Computed values

a-InGaZnO4 at a low density of 5.53 g/cm³, Zn atom (bonded to 4 O; 3.83 Å from the defect) at an O vacancy (charge 0; the missing O was bonded to 3 In; nearest metals In at 1.8 Å, In at 2.3 Å, In at 2.3 Å, Ga at 3.6 Å and Zn at 3.6 Å) / r²SCAN (remark: such values missed their lab check; a learned potential made the glass) / quadrupole coupling C_Q of ⁶⁷Zn 27.6 MHz / field-gradient asymmetry η 0.38
amorphous SiO2 surface with an OH density of 4.1 nm⁻², reaction [C2H2N3]* + HfCp(NMe2)3 → NMe2* + [C2H2N3]Hf(C5H5)(NMe2)2 (HfCp(NMe2)3 = (cyclopentadienyl)tris(dimethylamido)hafnium) at a full inhibitor layer of 1,2,4-triazole (bound by triazole + OH* → C2H2N3* + H2O; 3.4 per nm²), 1.45 nm² cell, gas at 10 Pa / transition-state theory on HSE06-D3(BJ)//r²SCAN+rVV10 (remark: not checked against measurements; a higher saddle may lie on the way; an unconfirmed saddle; one patch of a glass that a learned potential made; the by-product is still bonded; the separated products may be too high; the slab has a lower form; with estimated vibrations) / log10 of the net rate per site in s⁻¹, ignoring competing reactions (150 °C) 0.3 / log10 of the net rate per site in s⁻¹, ignoring competing reactions (250 °C) -0.6 / log10 of the net rate per site in s⁻¹, ignoring competing reactions (350 °C) -1.1